At the DFT-HSE06 level, the Ti–La complex (Ti_Zr–La_Zr) in baddeleyite (zirconium oxide) (charge 0, spin 1/2, about C1 symmetry, nucleus: O with 1 Ti at 1.89 Å, 1 Zr at 2.14 Å, 1 O at 2.16 Å and 1 La at 2.50 Å, 2.16 Å from the atom with the most spin) (remark: a lower, rearranged state exists) shows a smallest-magnitude principal value of the ¹⁷O hyperfine tensor of -2.28 MHz, an intermediate-magnitude principal value of the ¹⁷O hyperfine tensor of -3.50 MHz, a largest-magnitude principal value of the ¹⁷O hyperfine tensor of -161 MHz and a core-polarization contribution to the ¹⁷O isotropic hyperfine coupling constant of 46.0 MHz.

At the RPBE on r²SCAN geometries level, a Na atom occupying an Os lattice site (Na_Os) in OsAl intermetallic in Pm-3m (element-rich limits at μ_i = μ_i(pure element) or where a vacancy formation energy reaches zero, other compounds neglected) (remark: not checked against measurements) shows a heat of solution of bulk sodium at the Os-rich limit of 2.29 eV and a heat of solution of bulk sodium at the Al-rich limit of 1.57 eV.

At the HSE06 on r²SCAN+rVV10 geometries level, polar orthorhombic (Pca21) Hf₀.₅Zr₀.₅O₂ with Al on 3.12% of the cation sites and P on 3.12% of the cation sites (fully relaxed, one Hf₁₅Zr₁₅AlPO₆₄ SQS, uniform shift-across (SA) switching path through Pbcm, O passing through the cation planes) (remark: not checked against measurements) shows a polarization reversal barrier of 188.1 meV per formula unit.

According to RPBE, Ar at the Σ13 symmetric tilt grain boundary of fcc Cu with boundary plane (320) and tilt axis [001] (one impurity atom per 0.69 nm²) (remark: the same calculation in r2SCAN missed its lab check) has a solute segregation energy to the lowest-energy site from a substitutional site in bulk Cu (negative if bound) of -1.48 eV.